Simulation summary

gaseous IrHCl, name: chlorohydridoiridium | r2SCAN-D4//ωB97X-D3(BJ) (remark: not checked against measurements) | vertical ionization energy 9.01 eV | adiabatic ionization energy 8.92 eV | adiabatic electron affinity 2.68 eV | anion vertical detachment energy 2.97 eV
gaseous SnCl2(NH2), name: amidodichlorotin | r2SCAN-D4//ωB97X-D3(BJ) (remark: not checked against measurements) | vertical ionization energy 8.80 eV | adiabatic ionization energy 8.16 eV | vertical electron affinity 2.41 eV | adiabatic electron affinity 3.24 eV | anion vertical detachment energy 3.87 eV
gaseous CHF=CH, name: 2-fluorovinyl radical | ωB97M-V//ωB97X-D3(BJ) (remark: not checked against measurements) | vertical ionization energy 10.55 eV | adiabatic ionization energy (the cation is rearranged) 8.52 eV | vertical electron affinity 0.96 eV | anion vertical detachment energy 2.20 eV
gaseous AgCl(CO), name: carbonylchlorosilver | ωB97M-V//ωB97X-D3(BJ) (remark: not checked against measurements) | vertical ionization energy 9.93 eV | adiabatic ionization energy 9.77 eV | vertical electron affinity 0.48 eV | adiabatic electron affinity 0.86 eV | anion vertical detachment energy 1.43 eV
gaseous Ru(dmpd)2, name: bis(2,4-dimethylpentadienyl)ruthenium | ωB97M-V//ωB97X-D3(BJ) (remark: not checked against measurements) | vertical ionization energy 7.07 eV | adiabatic ionization energy 6.43 eV
gaseous SiH3Cl, name: chlorosilane | ωB97M-V//ωB97X-D3(BJ) | vertical ionization energy 11.62 eV | adiabatic ionization energy 11.20 eV
gaseous ReMe4, name: tetramethylrhenium | CCSD(T)//ωB97X-D3(BJ) | vertical ionization energy 6.31 eV
gaseous GaMe(NCO), name: (isocyanato)(methyl)gallium | CCSD(T)//ωB97X-D3(BJ) (remark: not checked against measurements) | vertical ionization energy 7.99 eV | adiabatic ionization energy 6.95 eV | vertical electron affinity 1.53 eV | adiabatic electron affinity 2.03 eV | anion vertical detachment energy 2.44 eV
gaseous AlMe2(NH3), name: amminedimethylaluminium | r2SCAN-D4//ωB97X-D3(BJ) (remark: not checked against measurements) | vertical ionization energy 5.95 eV | adiabatic ionization energy 5.00 eV | vertical electron affinity 0.06 eV | adiabatic electron affinity 0.18 eV | anion vertical detachment energy 0.35 eV
gaseous SCl2, name: sulfur dichloride | CCSD(T)//ωB97X-D3(BJ) (remark: not checked against measurements) | vertical ionization energy 9.59 eV | vertical electron affinity 0.28 eV | anion vertical detachment energy 3.71 eV
gaseous Mo(EtCp), name: (ethylcyclopentadienyl)molybdenum | B2GP-PLYP-D3(BJ)//ωB97X-D3(BJ) | vertical ionization energy 5.89 eV
gaseous TiF(NH2), name: amidofluorotitanium | ωB97M-V//ωB97X-D3(BJ) (remark: not checked against measurements) | vertical ionization energy 7.16 eV | adiabatic ionization energy 6.99 eV | vertical electron affinity 0.63 eV | adiabatic electron affinity 0.70 eV | anion vertical detachment energy 0.72 eV
gaseous TaI3, name: tantalum triiodide | r2SCAN-D4//ωB97X-D3(BJ) (remark: not checked against measurements; a ground state's spin is unsure) | vertical ionization energy 6.96 eV | adiabatic ionization energy 6.91 eV | adiabatic electron affinity 1.90 eV
gaseous BH3(SMe2), name: (dimethyl sulfide)trihydridoboron | B2GP-PLYP-D3(BJ)//ωB97X-D3(BJ) (remark: not checked against measurements) | vertical ionization energy 10.12 eV | adiabatic ionization energy 9.07 eV
gaseous Ge(SH)2, name: bis(sulfanyl)germanium | B2GP-PLYP-D3(BJ)//ωB97X-D3(BJ) (remark: not checked against measurements) | vertical ionization energy 9.23 eV | adiabatic ionization energy 8.91 eV | vertical electron affinity 0.53 eV | adiabatic electron affinity 0.87 eV | anion vertical detachment energy 1.38 eV
gaseous Si(OSiH3), name: (siloxo)silicon | r2SCAN-D4//ωB97X-D3(BJ) (remark: not checked against measurements) | vertical ionization energy 6.87 eV | adiabatic ionization energy 6.42 eV | vertical electron affinity 0.75 eV | adiabatic electron affinity 0.97 eV | anion vertical detachment energy 1.18 eV